First-principles data

compound & system & functional & ionization energy [eV] \\
\hline
ZrSn$_2$S$_6$ & atomically thin sheet, biaxial in-plane strain ε = +0.5% & GGA-PBE & 6.68 \\